Simulation summary

| compound | symmetry | system | functional | remark | result |
|---|---|---|---|---|---|
| CNa$_{2}$O$_{3}$ | C2/m, monoclinic | (001) biaxial strain, ε = -1.2% | GGA-PBE | - | energy relative to the unstrained cell 1.403 meV/atom; mean in-plane stress, positive in tension -1.364 GPa |
| MgPbS$_{2}$ | Pmmn, orthorhombic | -1% axial strain in the [100] direction | GGA-PBEsol | - | energy relative to the unstrained cell 0.632 meV/atom; uniaxial stress, positive in tension -0.903 GPa |
| Ni7Au | Fm-3m | +4.5% shear strain between [110] and [001] | MACE-MPA-0 (machine-learned potential) | - | energy relative to the unstrained cell 9.004 meV/atom; shear stress 5.418 GPa |
| GeSiN2O | Cc | +1.5% biaxial strain in the (001) plane | PET-OMAD-S (machine-learned potential) | - | energy relative to the unstrained cell 4.595 meV/atom; mean in-plane stress, positive in tension 3.705 GPa |
| MgZn2O3 | I-4m2 | +1.2% biaxial strain in the (001) plane | rigid-ion Morse (force field) | - | energy relative to the unstrained cell 0.707 meV/atom; mean in-plane stress, positive in tension 0.770 GPa |
| AlInO$_{3}$ | R32, rhombohedral | ε$_{biax}$ = -3.6% in the (10-10) plane, all other strains zero | GGA-PBE | - | energy relative to the unstrained cell 41.32 meV/atom; mean in-plane stress, positive in tension -17.87 GPa |
| tetragonal BaO$_{3}$Ti | - | (100) biaxial strain, ε = +1.5% | rigid-ion Morse (force field) | doubtful | energy relative to the unstrained cell 3.575 meV/atom; mean in-plane stress, positive in tension 2.920 GPa |
| HfO$_{8}$Ti$_{2}$V | P-4m2, tetragonal | (001) biaxial strain, ε = +3.6% | PET-OMat-S (machine-learned potential) | - | energy relative to the unstrained cell 21.65 meV/atom; mean in-plane stress, positive in tension 7.110 GPa |